| compound | space group | system | method | remark | result |
|---|---|---|---|---|---|
| monoclinic sodium ruthenium oxide (Na3RuO4) | C2/m | - | DFT-r2SCAN | - | mean on site force constant (Na) 74 N/m; mean on site force constant (Ru) 561 N/m; mean on site force constant (O) 189 N/m |
| monoclinic calcium nickel oxide (CaNi2O4) | P2/c | - | r2SCAN+U | - | mean on site force constant (Ca) 132 N/m; mean on site force constant (Ni) 398 N/m; mean on site force constant (O) 205 N/m |
| rhombohedral magnesium molybdenum oxide (Mg3MoO6) | R3 | conduction-band electrons | HSE06 + spin-orbit coupling | - | Seebeck coefficient at 900 K (doping 1e+18 per cm³) -843 μV/K; Seebeck coefficient at 900 K (doping 1e+19 per cm³) -644 μV/K; Seebeck coefficient at 900 K (doping 1e+20 per cm³) -446 μV/K; Seebeck coefficient at 900 K (doping 1e+21 per cm³) -248 μV/K |
| tetragonal copper zinc aluminum sulfide (CuZn2AlS4) | I-42m | conduction-band electrons | HSE06 + spin-orbit coupling | - | Seebeck coefficient at 900 K (doping 1e+18 per cm³) -449 μV/K; Seebeck coefficient at 900 K (doping 1e+19 per cm³) -256 μV/K; Seebeck coefficient at 900 K (doping 1e+20 per cm³) -107 μV/K |
| IrSiS | P21/c | holes | r2SCAN + spin-orbit coupling | The undoped crystal's own electrons and holes change the coefficient by 10 μV/K or more up to 10¹⁸ per cm³ at 900 K, and the second set's often at heavier doping and lower temperature too. Those values hang on the gap, and on giving electrons and holes the same relaxation time. r2SCAN usually makes a gap too narrow. HSE06 gives these bands a gap of 1.75 eV | Seebeck coefficient at 300 K (doping 1e+18 per cm³) 464 μV/K; Seebeck coefficient at 300 K (doping 1e+19 per cm³) 279 μV/K; Seebeck coefficient at 300 K (doping 1e+20 per cm³) 155 μV/K; Seebeck coefficient at 300 K (doping 1e+21 per cm³) 70 μV/K |
| monoclinic sodium americium oxide (Na5AmO6) | C2/m | 300 K | DFT-r2SCAN | - | lattice thermal conductivity 2.6 W/(m K); isotopically pure lattice thermal conductivity 2.6 W/(m K); lattice thermal conductivity in 100 nm grains 2.1 W/(m K); lattice thermal diffusivity 0.97 mm²/s; isochoric heat capacity 2.72 MJ/(m³ K); heat capacity weighted anharmonic linewidth percent of frequency 5.0 |
| hexagonal monocalcium aluminate | - | - | DFT-r2SCAN | - | largest Pockels coefficient 1.00 pm/V; largest n3r 4.54 pm/V; largest n3r over the permittivity along the field 0.54 pm/V |
| Tl2C2O4 | P21/c | - | DFT-HSE06 | - | electronic permittivity 3.70; refractive index 1.92; birefringence 0.250; reflectance below the gap 0.100; electronic polarisability 14.6 Å³ per formula unit |